Cs2InCrI3Cl3 in Fmm2 by optPBE-vdW (remark: doubtful: it includes the strain energy of another functional's geometry) → energy of mixing from Cs2InCrCl6 and Cs2InCrI6 in the Fm-3m structure 20.10 meV/atom